DFT results

BaAu2Sn2 (I4/mmm); AM05 (remark: doubtful: it relaxed to a cell whose proportions differ from the given one's by over 8%); density of states within about 0.2 eV of the Fermi level: 0.469 states/eV per atom
PdIn (Pm-3m); WC; density of states within about 0.2 eV of the Fermi level: 0.365 states/eV per atom; mean Fermi velocity: 9.632 10⁵ m/s
Sc2Zr2CoNiZn2 (I4mm); WC (remark: doubtful: the average over energy may be far from the value at the Fermi level itself, and can even change the other way); density of states within about 0.2 eV of the Fermi level: 0.830 states/eV per atom
VNbCN (R-3m); DFT-r2SCAN; density of states within about 0.2 eV of the Fermi level: 0.417 states/eV per atom
Lu2Zr2Ag (I4/mmm), on the lattice of Sc2Zr2Ag; rev-vdW-DF2; density of states within about 0.2 eV of the Fermi level: 1.115 states/eV per atom
Ta4CN3 (Cmm2); SCAN+rVV10; density of states within about 0.2 eV of the Fermi level: 0.400 states/eV per atom
TaNbSi3C5 (P3m1), at 4.5 GPa; r²SCAN+SOC (remark: doubtful: the average over energy may be far from the value at the Fermi level itself, and can even change the other way); density of states within about 0.2 eV of the Fermi level: 0.311 states/eV per atom
TiPdGe (P-62m), +2.4% biaxial strain in the (0001) plane; r²SCAN-L; density of states within about 0.2 eV of the Fermi level: 0.404 states/eV per atom; energy relative to the unstrained cell: 9.962 meV/atom; mean in-plane stress, positive in tension: 3.592 GPa
HfRhNiZn (I-4m2); DFT-r2SCAN; density of states within about 0.2 eV of the Fermi level: 0.320 states/eV per atom; mean Fermi velocity: 6.151 10⁵ m/s; Drude plasma energy (mean over directions): 4.893 eV; Drude plasma energy (in the basal plane): 2.804 eV; Drude plasma energy (along c): 7.490 eV; resistivity times mean free path, ρλ (mean over directions): 13.64 10⁻¹⁶ Ω m²
V2CAl (R-3m), on the lattice of V2CSn; DFT-HSE06; density of states within about 0.2 eV of the Fermi level: 0.596 states/eV per atom; mean Fermi velocity: 3.902 10⁵ m/s
NiAs-type aluminum arsenide; DFT-PBEsol; density of states within about 0.2 eV of the Fermi level: 0.208 states/eV per atom; mean Fermi velocity: 6.649 10⁵ m/s; shear modulus (Hill average): 36.49 GPa; Young's modulus (Hill average): 96.49 GPa; energy relative to the zinc blende structure: 172.4 meV/atom; Poisson's ratio (Hill average): 0.322; vs lab value: AlAs (F-43m): shear modulus = 42.4 GPa, Young's modulus = 116 GPa; AlAs (zincblende, F-43m): Poisson's ratio = 0.3
TaAu (Cmme); DFT-HSE06; density of states within about 0.2 eV of the Fermi level: 0.585 states/eV per atom; mean Fermi velocity: 5.503 10⁵ m/s
TiPd2 (I4/mmm), +2% uniaxial strain along [100]; DFT-PBEsol; density of states within about 0.2 eV of the Fermi level: 0.618 states/eV per atom; mean Fermi velocity: 3.440 10⁵ m/s; uniaxial stress, positive in tension: -2.581 GPa
ZrIrZnIn (F-43m), +2% uniaxial strain along [110], other dimensions held; MS-B86bl; density of states within about 0.2 eV of the Fermi level: 0.229 states/eV per atom; mean Fermi velocity: 2.740 10⁵ m/s; energy relative to the unstrained cell: 4.986 meV/atom; uniaxial stress, positive in tension: 4.604 GPa
PtNiGe2Si2 (R-3m); r²SCAN+SOC; density of states within about 0.2 eV of the Fermi level: 0.315 states/eV per atom
VRuAgZn (F-43m); optB88-vdW; density of states within about 0.2 eV of the Fermi level: 0.938 states/eV per atom; mean Fermi velocity: 2.833 10⁵ m/s; spin polarisation near the Fermi level: 25.73 %; largest spin moment on one atom: 1.251 μB